{"compound": "chalcopyrite ZnGeP2", "space_group": "I-42d", "system": "Se substituting for Ge, 25% Se", "method": "DFT-r2SCAN", "calculated HOMO-LUMO energy gap ΔEHL [eV]": 0.045}